According to HSE06-D3(BJ)//r2SCAN+rVV10, the etch step (*O)Si(OH)3 + HF(g) → *OH + SiF(OH)3(g) (HF breaking the last Si-O back bond; once the site has reacted with 1 H2O) on α-quartz SiO$_2$(0001) surface with 9.7 geminal OH groups per nm² (1.44 nm² cell) (remark: r2SCAN+rVV10 missed its lab check on barriers) has an activation barrier (from the adsorbed state) of 1.25 eV, a transition-state energy (relative to the separated reactants) of 0.96 eV, a reverse barrier (from the adsorbed products) of 1.71 eV and an overall barrier (largest rise from any state to a later one, desorption included) of 1.25 eV.
At the optB88-vdW//rev-vdW-DF2 level, Ti(NH2)CpCl2 adsorbed on N/Ti-terminated TiN(100) (remark: the same calculation in rev-vdW-DF2 missed its lab check) shows a formation energy (against Ti(s), CH4(g), HCl(g), NH3(g) and H2(g)) of -1.19 eV.
At the transition-state theory on HSE06-D3(BJ)//r2SCAN+rVV10 level, the etch step CHF3(g) → CHF2 (on 1 O) + F (on 2 In) (CHF3 breaking its C-F bond) on pristine bixbyite In$_2$O$_3$(111) (1.78 nm² cell) (remark: not checked against measurements) shows a log10 of the rate of crossing the barrier in s⁻¹ (from the gas at 1 Torr, per free site, 25 °C) of -24.1, a log10 of the rate of crossing the barrier in s⁻¹ (from the gas at 1 Torr, per free site, 250 °C) of -12.5, a log10 of the rate of crossing the barrier in s⁻¹ (from the gas at 1 Torr, per free site, 600 °C) of -6.0, a log10 of the rate constant of crossing the barrier in s⁻¹ (from the adsorbed state, 25 °C) of -21.0, a log10 of the rate constant of crossing the barrier in s⁻¹ (from the adsorbed state, 250 °C) of -6.2 and a log10 of the rate constant of crossing the barrier in s⁻¹ (from the adsorbed state, 600 °C) of 1.8.
According to HISS, a vacant Si site near the SiO$_2$/Si(001) interface (structural model 3) (0.6 Å into the Si from interface 2, at a site bonded to 2 O + 2 Si) (remark: one site in one model; one charge is only metastable; includes a wider rearrangement of the stack; not converged with the cell's size; the same calculation in HSE06 missed its lab check) has a transition level above valence band of Si (+2/+1) of -0.96 eV, a transition level above valence band of Si (0/-1) of 2.17 eV, a transition level above valence band of Si (0/-2) of 1.79 eV and a transition level above valence band of Si (-1/-2) of 1.42 eV.
According to transition-state theory on rev-vdW-DF2//r2SCAN+rVV10, the reaction [C8H17O3P]H* + MoCl5 → [C8H17O3P]MoCl4* + HCl at a full inhibitor layer of octylphosphonic acid (bound by OctPO3H2 + NH2* → PC8H18O3* + NH3; 4.3 per nm²), less one molecule per cell, on a-Si$_3$N$_4$ with 4.3 NH$_2$/nm² and 4.3 NH/nm² (1.16 nm² cell, gas at 10 Pa) (remark: not checked against measurements; an unconfirmed saddle; its edge-sharing tetrahedra may be unusually reactive; one patch of a glass that a learned potential made; the reference layer relaxed to a lower form; the slab has a lower form; with estimated vibrations) has a Arrhenius activation energy of the reaction from the adsorbed state (400 °C) of 0.97 eV, a log10 of the rate constant of the reaction from the adsorbed state in s⁻¹ (400 °C) of 4.6 and a log10 of the reaction probability per collision (400 °C) of -9.6.
According to DFT-r2SCAN, an O atom (bonded to 3 Ga and 1 Zn; to 2 Ga and 1 Zn without the defect; 3.01 Å from the defect) at interstitial H (charge -1; as H on metal; nearest metals Zn at 1.6 Å, Ga at 1.9 Å, Zn at 2.3 Å, Ga at 2.8 Å and Ga at 3.0 Å) in amorphous In-Ga-Zn oxide (In:Ga:Zn = 2:3:1) (remark: not checked against measurements; a learned potential made the glass; usually not the lowest form at this charge; without the cell's charged background, about 0.2 eV higher per unit of positive charge; with the core hole its sign may differ) has an initial-state O 1s binding-energy shift (relative to its element's mean in the defect-free film) of -0.12 eV and an initial-state O 1s binding-energy shift (relative to the same atom without the defect) of -0.31 eV.
According to r2SCAN+rVV10, the reaction O-H* + Ru(EtCp)2 → O-Ru(EtCp)* + EtCpH (Ru(EtCp)2 = bis(ethylcyclopentadienyl)ruthenium) at a full inhibitor layer of acetic acid (bound by AcOH + OH* → C2H3O2* + H2O; 5.4 per nm²) on a-Al$_2$O$_3$ slab with 7.2 surface OH per nm² (1.11 nm² cell) (remark: not checked against measurements; from a constrained structure, not a true saddle; one patch of a glass that a learned potential made; the reference layer relaxed to a lower form; the slab has a lower form) has a transition-state energy (relative to the separated reactants) of 5.45 eV and a shift of the transition-state energy by the inhibitor (inhibited less uninhibited surface, each at its best site) of 4.59 eV.
According to r2SCAN+rVV10, the reaction Si-O + HBr → Si-Br + H-O of one molecule with one Si-O bond in porous organosilicate glass (SiCOH) with two methyl groups to three Si (modelled as Si27C18O45H54) (at one 1.64 Å bond picked for a low transition state, with the attacked Si bonded to 3 O and 1 C, and the leaving O to 2 Si at an angle of 128° to the bond) (remark: barely checked against measurements; the glass is a bond-switching model; probably about 0.2 eV too low, to judge by coupled cluster on molecules) has a transition-state energy (relative to the free gas and the empty glass) of 0.74 eV and an activation barrier (from the molecule's lowest state beside the bond) of 1.08 eV.
According to LAK on r2SCAN geometries, an O atom (bonded to 2 Ga and 1 Zn; 2.92 Å from the defect) at an O vacancy holding one H (charge -1; as H on metal; the missing O was bonded to 1 Ga and 3 Zn; nearest metals Zn at 1.8 Å, Zn at 1.9 Å, Zn at 2.0 Å, Ga at 3.0 Å and In at 3.3 Å) in amorphous InGaZnO$_4$ (a-InGaZnO$_4$) (remark: such values missed their lab check; a learned potential made the glass; it may ionize in a larger cell; metals trap two of the electrons, and in HSE06 such forms are almost never as stable as charge +1; the sign means little, as η is near 1) has a quadrupole coupling C_Q of ¹⁷O of 4.46 MHz.
According to r2SCAN+rVV10, t-Hf$_{0.5}$Zr$_{0.5}$O$_2$ (space group P42/nmc) co-doped with 12.5% Al and 6.25% Ti on cation sites plus 3.12% compensating V_O per O site (stress-free, one quasi-random Hf13Zr13Al4Ti2O62 cell) has a volume per cation site of 32.83 Å³.
At the DD-PBE0 on HSE06 geometries level, a Fe interstitial defect (Fe$_{\mathrm{i}}$) in GaN (charge +1, spin 3/2, about C3v symmetry, nucleus: Ga with 4 N at 1.94 to 1.95 Å, 4.04 Å from the atom with the most spin, mean of 3 alike) (remark: the isotropic part lacks core polarization) shows an isotropic ⁶⁹Ga hyperfine coupling a of 32.3 MHz and an axial ⁶⁹Ga hyperfine coupling b (A∥ = a + 2b) of 1.57 MHz.
At the HSE06 ΔSCF on r2SCAN geometries level, the W-vacancy pair (W$_{\mathrm{Hf}}$–V$_{\mathrm{Hf}}$) in HfO$_4$Zr [Pc, No. 7] (polar orthorhombic phase, Hf and Zr in alternate (001) planes, charge -2, atom: W with 7 O at 1.77 to 2.23 Å, part of the defect) (remark: such values missed their lab check, which had only other elements) shows a core-level W 4f binding-energy shift (relative to W on Hf's site at charge +2) of -0.71 eV.
According to r2SCAN + Landauer transport, RuAl (CsCl-type) Σ7(321)[$\bar{1}$11] STGB with S substituted for Ru (1.0 solute atoms per nm²) (remark: this method missed its lab check on pure metals' clean boundaries; may not be converged) has a specific resistance added to the clean boundary's of 0.090 fΩ m², a specific resistance of 1.21 fΩ m², a mean electron reflection probability of 62.3 % and a Landauer conductance per area of 0.5161 ×10¹⁵ S/m².
According to scalar-relativistic PBE0, an isolated pair of neutral Ca and Tc atoms (lowest electronic state found, relative to the separate atoms) (remark: not checked against measurements) has an interaction energy (0.6 Å apart) of 867.6 eV, an interaction energy (0.7 Å apart) of 519.3 eV, an interaction energy (0.8 Å apart) of 306.1 eV, an interaction energy (0.9 Å apart) of 183.0 eV, an interaction energy (1 Å apart) of 113.1 eV and an interaction energy (1.1 Å apart) of 71.38 eV.
At the HSE06 (relaxed in HSE06) level, F_O in amorphous In-Ga-Zn-O (In:Ga:Zn = 1:3:6) (at an O site originally bonded to In at 2.12 Å, Zn at 2.15 Å, In at 2.29 Å, In at 2.41 Å, Fermi level at the conduction band minimum, against ½F2 and ½O2) (remark: a learned potential made the glass; not checked against measurements; one site in one model) shows a formation energy (charge +1) of -1.13 eV and a formation energy (charge -1) of -0.58 eV.
According to harmonic transition-state theory on RPBE//rev-vdW-DF2, the reaction CHNH2* → NH2* + CH* on Si-terminated TaSi2(10-12) (remark: the surface itself rearranges) has a log10 of the forward rate constant in s⁻¹ (200 °C) of 4.4, a log10 of the forward rate constant in s⁻¹ (300 °C) of 5.9 and a log10 of the forward rate constant in s⁻¹ (400 °C) of 7.0.